BEEF-vdW on rescaled rev-vdW-DF2 geometries run on palladium substituted for one aluminum atom 5.5 Å beneath the aluminum-terminated (110) surface of gamma TiAl, Miller indices refer to the four-atom cell (remark: the same calculation in rev-vdW-DF2 missed its lab check on pure metals) finished: E_sub (Pd replacing Al, solid Pd and Al as references) = -0.20 eV